Computed values

Within r²SCAN+rVV10, the ligand transfer F* + BBr3 → Br* + BFBr2, which hands Br to a top Ga atom (originally bonded to 5 F) on fivefold site of GaF3(01-12) (surface unit cell of 2.01 nm²) (remark: the saddle may be that of another motion) is found to have an interatomic Br-Ga distance in the activated complex (bond made by the reaction) of 2.33 Å, an interatomic B-F distance in the activated complex (bond made by the reaction) of 1.37 Å, a B-Br separation at the saddle point (bond broken in the reaction) of 3.11 Å, a F-Ga separation at the saddle point (bond broken in the reaction) of 2.08 Å and an ω_imag at the TS, lower bound on its absolute value of 18 1/cm.